Computed values

When the band of the antisymmetric Hf-O stretch of O bonded to three Hf and Si (one mode per cell) at the reacting site after the step O-H* + SiH3(NSi2H6) → O-SiH3* + disilazane on (-111) facet of monoclinic HfO2 hydroxylated to 2.3 terminal and 2.3 bridging OH sites per nm² (1.3 nm² cell) is calculated with GGA-PBEsol (remark: not checked against measurements; the product may have lower forms; less sure, as it couples to atoms that were held), the infrared intensity (per cell, field normal to the surface) is 0.4 km/mol.

When gaseous Zn(dmae)2 (name: bis(2-dimethylaminoethoxo)zinc) is calculated with binary-encounter-Bethe (BEB) theory on G0W0 levels//ωB97X-D3(BJ) (remark: not checked against measurements), the electron-impact ionization rate coefficient (Maxwellian electrons, kT = 2 eV) is 9.5e-16 m³/s, the electron-impact ionization rate coefficient (Maxwellian electrons, kT = 3 eV) is 6.8e-15 m³/s, the electron-impact ionization rate coefficient (Maxwellian electrons, kT = 5 eV) is 4.1e-14 m³/s and the electron-impact ionization rate coefficient (Maxwellian electrons, kT = 10 eV) is 2.1e-13 m³/s.

We ran HSE on Ta on Zr's site next to interstitial H in monoclinic ZrO2 (space group P21/c) (in its lowest form at each charge) (remark: the pair may not be bound; not checked against measurements) and found that its lowest principal value of the elastic dipole (positive if it expands the crystal) (charge +2, Fermi level at the valence band top) is -9.2 eV, its middle principal value of the elastic dipole (positive if it expands the crystal) (charge +2, Fermi level at the valence band top) is -0.1 eV and its highest principal value of the elastic dipole (positive if it expands the crystal) (charge +2, Fermi level at the valence band top) is 1.3 eV.

When rock salt Zn0.67Mg0.33O with Se on 4.17% of the anion sites (stress-free, one quasi-random Zn32Mg16O46Se2 cell) is calculated with r²SCAN+rVV10 (remark: not checked against measurements), the lattice constant a is 4.294 Å.

When monoclinic Hf0.5Zr0.5O2 (P21/c) with uncompensated O vacancies on 1.56% of O sites (clamped to the polar phase's (111) plane at +2% biaxial strain, in its own lowest orientation, one quasi-random Hf16Zr16O63 cell) is calculated with DFT-LDA (remark: not checked against measurements), the energy relative to the polar Pca21 film is -17.0 meV per formula unit.

When Co substituting for Ti at the coincidence interface of C54 TiSi2(001) with two sheets of graphene (one solute atom per 0.59 nm², matched at 1:4 surface cells, rotated by 0.1°, graphene strained by -2.8% and -3.4%, with a the shortest axis and c the longest) is calculated with rev-vdW-DF2 (remark: the same calculation in r2SCAN missed its lab check; an idealized interface, with no sites tried inside the graphene; the fracture surfaces are metastable), the Rice-Wang change in the work of separation per solute atom (negative if embrittling) (solute on the TiSi2 fracture surface) is -0.33 eV.

We ran ωB97X-D3(BJ) on the transition state of the gas-phase abstraction reaction between Hf(CH3O)4 and NH2 to give Hf(CH3O)3(HCHO) and NH3 (doublet path) and found that its C-H distance (breaking bond) is 1.20 Å, its C-H Mayer bond order (breaking bond) is 0.72, its N-H distance (forming bond) is 1.55 Å and its N-H Mayer bond order (forming bond) is 0.27.

When layered hexagonal (held flat) GaN with Zn on 16.7% of the cation sites and Zr on 16.7% of the cation sites (clamped to the wurtzite phase's (0001) plane at +2% biaxial strain, one quasi-random Ga32Zn8Zr8N48 cell) is calculated with DFT-LDA (remark: not checked against measurements), the lattice constant a is 3.303 Å and the lattice constant c is 4.793 Å.

When ZrO2:Na (Pca2₁, 6.25% cation-site substitution, 4.69% of O sites vacant for charge balance) (stress-free, one quasi-random Zr30Na2O61 cell, single domain, axis 1 the long one and 3 along the polarization as counted from fluorite) is calculated with r²SCAN+rVV10 (remark: not checked against measurements), the elastic constant C44 is 70 GPa, the elastic constant C55 is 69 GPa and the elastic constant C66 is 93 GPa.

We ran HISS on an O vacancy holding one H in amorphous In-Ti oxide (In:Ti = 5:1) (mean over sites, Fermi level at the conduction band minimum, against ½O2 and ½H2) (remark: a learned potential made the glass; not checked against measurements; single trapped electrons weren't searched, and may be lower in hybrids) and found that its formation energy (charge +1) is 3.62 eV.

We ran HSE on As on Ga's site with added H near the interface of Al2O3 on cation-terminated In0.5Ga0.5As(001) (9.3 Å into the In0.5Ga0.5As from interface 2, the lower cation-terminated (001) face of In0.5Ga0.5As against Al2O3) (remark: one site in one model; the passivant doesn't stay bonded at the defect) and found that its net spin moment (charge state +1) is 0.00 μB.

We ran r²SCAN+rVV10 on an O atom (in C13H17HfO; bonded to C and Hf) of reacted Hf(MeCp)2Me(OMe) (split into C13H17HfO (on O) and CH3 (on Cu)) on bare Cu2O (111) substrate (coverage 0.81 per nm²) (remark: another termination may be more stable; the surface is metastable, as it has a lower form; includes a rearrangement of the slab; other products may be lower) and found that its bond length O-C is 1.40 Å, its bond length O-Hf is 1.94 Å and its height above the adsorbate-free surface's top heavy atom is 1.9 Å.

We ran RPBE on interfacial Cr in the Rh(111)/SiO2(0001) coincidence interface (crystalline SiO2, α-quartz structure, O-terminated) (one solute atom per 0.81 nm², matched at 13:4 surface cells, rotated by 13.9°, SiO2 strained by -1.5% and -1.5%) (remark: the same calculation in r2SCAN missed its lab check; an idealized interface, with no sites tried inside the SiO2; the fracture surfaces are metastable; the bare oxygen-rich face may have a lower form) and found that its Rice-Wang change in the work of separation per solute atom (negative if embrittling) (solute on the Rh fracture surface) is 1.92 eV.

When the reaction Ti(CH3)Cl3* → Ti(CH3)Cl2* + Cl* on Al-terminated γ-TiAl(110) precovered with 17.5 Al per nm² (1.37 nm² cell) is calculated with harmonic transition-state theory on RPBE//rev-vdW-DF2 (remark: DFT didn't follow the whole path; may be too fast, as any rise to the separated fragments isn't counted; the reactant is unbound in this method, so this means little), the log10 of the forward rate constant in s⁻¹ (200 °C) is 11.0, the log10 of the forward rate constant in s⁻¹ (300 °C) is 11.3 and the log10 of the forward rate constant in s⁻¹ (400 °C) is 11.5.

We ran LAK on r²SCAN geometries on an In atom (neighbours O at 2.11, 2.16 and 2.18 Å; H at 2.05 Å; nearest metal Zn at 2.78 Å; 1.63 Å from the defect) with the most spin in its sphere at an O vacancy holding one H (charge 0; as H on metal; the missing O was bonded to 1 In, 1 Ga and 2 Zn; nearest metals In at 1.6 Å, Zn at 2.3 Å, Zn at 2.4 Å, Ga at 2.4 Å and Ga at 3.5 Å) in a-In–Ga–Zn–O with cation ratio In:Ga:Zn = 1:1:2 (remark: not checked against measurements; a learned potential made the glass; the isotropic part lacks core polarization; this form is never the stable one in HSE06) and found that its isotropic ¹¹⁵In hyperfine coupling is 3897 MHz, its principal ¹¹⁵In hyperfine value (smallest in size) is 3813 MHz, its principal ¹¹⁵In hyperfine value (middle in size) is 3827 MHz and its principal ¹¹⁵In hyperfine value (largest in size) is 4051 MHz.

We ran RPBE//rev-vdW-DF2 on the dissociation of adsorbed CoH(PF3)4 into adsorbed CoH(PF3)3 and PF3 on mixed Co/Si-terminated CoSi(100) precovered with 20.5 cobalt atoms per nm² (1.56 nm² cell) (remark: may include the slab's own magnetism; it may split as it lands; the path may rise further; only an estimate, as no saddle converged; further bonds break past the saddle; the reactant is unbound in this method, so this means little) and found that its activation barrier from the adsorbed reactant is 0.32 eV.

When Mg in the symmetric tilt Σ3(111)/[1-10] GB of fcc Ir (one solute atom per 0.77 nm²) is calculated with GGA-PBEsol (remark: the same calculation in r2SCAN missed its lab check), the segregation energy from a substitutional site in bulk Ir (negative if bound) (most stable site) is -0.20 eV.

When near-interface N vacancy in Si3N4/GaN(1-100) (1.6 Å into the GaN from interface 2, at a site bonded to 4 Ga) is calculated with HISS (remark: one site in one model; the same calculation in HSE06 missed its lab check), the effective correlation energy U (charge +1) is 2.27 eV, the effective correlation energy U (charge 0) is 0.01 eV and the effective correlation energy U (charge -1) is 1.26 eV.

We ran r²SCAN+rVV10 on the etch step (*N)3Si(OH) + H2O(g) → (*N)2Si(OH)2 + *NH (H2O breaking the Si-N back bond) on amorphous Si3N4 with NH2 and NH surface densities of 4.3 and 4.3 nm⁻² (at the Si that starts bonded to O at 1.65, N at 1.73, N at 1.78 and N at 1.79 Å, whose 1.79 Å bond breaks, 1.16 nm² cell) (remark: one patch of a glass that a learned potential made; one site of one small amorphous model; the surface is metastable, as it has a lower form) and found that its Hirshfeld charge of the reacting Si atom (at the transition state) is 0.49 e, its Hirshfeld charge of the reacting O atom (at the transition state) is -0.24 e and its Hirshfeld charge of the reacting H atom (at the transition state) is 0.08 e.

We ran HSE06 on r²SCAN geometries on a Zn atom (bonded to 3 O; 3.04 Å from the defect) at interstitial H (charge +1; as a hydroxyl; nearest metals Ga at 2.3 Å, Ga at 2.4 Å, Ga at 2.6 Å, Zn at 2.6 Å and Zn at 3.0 Å) in amorphous gallium zinc oxide with an atomic Ga:Zn ratio of 2:1 (remark: such values missed their lab check; a learned potential made the glass) and found that its quadrupole coupling C_Q of ⁶⁷Zn is 48.7 MHz.

We ran r²SCAN+rVV10 with HSE06 band edges on substitutional calcium on the arsenic site (CaAs) in α-arsenic telluride (on the 4i site with 3 Te neighbours at a mean 2.67 Å, with the pure elements as reservoirs) (remark: not checked against measurements) and found that its formation energy with Fermi level in mid gap is -3.05 eV and its most stable charge with Fermi level in mid gap is -1 e.

We ran optB86b-vdW on an antiparallel bilayer of CdI2-type PbCl2 midway between AbC AcB and AbC BaC stacking (sites lettered from the bottom, anions in capitals) (remark: not checked against measurements) and found that its energy relative to AbC AcB stacking is 27.08 meV per unit cell and its interlayer spacing between the facing atomic planes is 2.898 Å.

We ran r²SCAN+rVV10//rev-vdW-DF2 on SiH2Cl2* scission to SiHCl2* + H* on Si-terminated PtSi (011) (axis convention b < a < c) precovered by 5.1 F nm⁻² (1.58 nm² cell) (remark: not checked against measurements) and found that its reaction energy (each species adsorbed separately) is -0.12 eV.

When a Cl atom (bonded to In; one of 3 alike) of intact adsorbed InCl3 on Si(100)-2×1 surface saturated with H–Si–Si–OH dimers, all oriented the same way within a row (coverage 0.85 per nm²) is calculated with r²SCAN ΔSCF on r²SCAN+rVV10 geometries (remark: not checked against measurements; the surface is metastable, as it has a lower form), the initial-state part of the Cl 2p3/2 shift (relative to Cl bonded to In in gaseous InCl3) is -1.08 eV.

We ran r²SCAN+rVV10//rev-vdW-DF2 on the reaction H2* → 2 H* on Si-terminated MnP-type RhSi(011) (axes b < a < c) precovered with 15.2 H per nm² (1.58 nm² cell) (remark: the same calculation in rev-vdW-DF2 missed its lab check on clean surfaces' barriers; any barrier to entering the layer is left out) and found that its energy of the transition state relative to the gas-phase reactant is 0.17 eV.

When the reaction Me-amd* → CH3CNCH3* + CH3N* on Sc/Si-terminated ScSi(010) (axes c < a < b) (Me-amd: N,N'-dimethylacetamidinate) is calculated with harmonic transition-state theory on rev-vdW-DF2 (remark: this method missed its lab check on barriers; the surface itself rearranges; the barrier may be too low, as DFT didn't follow the whole path), the log10 of the forward rate constant in s⁻¹ (200 °C) is -4.0, the log10 of the forward rate constant in s⁻¹ (300 °C) is -1.2, the log10 of the forward rate constant in s⁻¹ (400 °C) is 0.8 and the log10 of the backward rate constant in s⁻¹ (300 °C, per site at unit coverages) is 4.1.

When the band of the S-H stretch of weakly hydrogen-bonded SH bonded to Ge (one mode per cell) at the reacting site before the step S-H* + SiMe3(NMe2) → S-SiMe3* + HNMe2 on Ge(100)-2×1 saturated with one SH and one H per dimer (SH groups aligned on one side of the row) (1.3 nm² cell) is calculated with GGA-PBEsol (remark: not checked against measurements; rough, from few k-points), the infrared intensity (per cell, summed over both in-plane directions) is 260 km/mol.

We ran r²SCAN+rVV10 on the etch step HCl(g) → Cl (on 1 Y) + H (on 1 O) (HCl splitting its H-Cl bond, starting over Y and O) on hydroxylated bixbyite Y2O3(111), with 3.1 bridging OH per nm² (1.94 nm² cell) and found that its zero-point correction to the reaction energy (from the separated reactants to the product) is 0.14 eV.

When a Ce substitutional on Pb in tetragonal lead titanium oxide is calculated with DD-RSH-CAM (remark: not checked against measurements), the zero phonon line (electron capture at charge +2) is 2.69 eV, the relaxation energy (electron capture at charge +2) is 1.19 eV, the mean phonon energy (electron capture at charge +2) is 66 meV, the lower bound on the Huang Rhys factor (electron capture at charge +2) is 18.0, the classical barrier to nonradiative capture (electron capture at charge +2) is 0.48 eV and the emission peak if radiative (electron capture at charge +2) is 1.51 eV.

We ran r²SCAN-D4//ωB97X-D3(BJ) on the gas-phase reaction Hf(MeCp)2(CH3)2 + cyclo[CH2SiH2CH2SiH2] → Hf(CH2SiH2CH2SiH2(cyclo[CHCHCHCHC(CH3)]))(MeCp)(CH3)2 (second reactant: a molecular model of a carbosilane ring of two Si; surface modeled: a low-k organosilicate) (remark: not checked against measurements; another of the model's groups binds in the highest saddle, which may lie too low; part of the path wasn't followed, so the barrier may be higher) and found that its activation enthalpy at 298 K (from separated reactants, singlet path) is 204.4 kJ/mol.

We ran B3LYP-D4/C-PCM on the wet-etch step in which HF in water breaks the Si-O bond of the SiO2 cluster model SiF3-OSiH3 (no further explicit waters, etchant at 1 mol/L, associative path) (remark: this method missed its lab check) and found that its Gibbs energy rise at 25 °C (between the two points that set ωB97M-V's barrier) is 111.4 kJ/mol.

We ran RPBE on a Si dangling bond (backed by two Si and one Ge, a centre of the Pb family) near the interface of SiO2 on strained Si0.75Ge0.25(001), lattice-matched in-plane to Si (0.9 Å into the Si0.75Ge0.25 from interface 1, total charge 0, reaction: Si• + H2S → Si-SH + H) (remark: one path at one site in one model; the released atom ends up bonded, not free; not checked against measurements) and found that its energy of the initial state relative to the neutral dangling bond alone and H2S in the gas is 1.19 eV, its energy of the transition state relative to the neutral dangling bond alone and H2S in the gas is 1.50 eV and its energy of the final state relative to the neutral dangling bond alone and H2S in the gas is 0.78 eV.